Simulation summary

When the second transition state in the aqueous cleavage of the Al-Sb bond of Al(OH)2(H2O)-SbH2 (a cluster model of AlSb) by acid hydrolysis with H3O⁺ (3 further explicit waters, etchant at 1 mol/L, hydrolysis; at this point: H transfer) is calculated with ωB97M-V/SMD//B3LYP-D4, the intrinsic atomic orbital charge on the central Al is 1.65 e and the intrinsic atomic orbital charge on the leaving Sb is -0.27 e.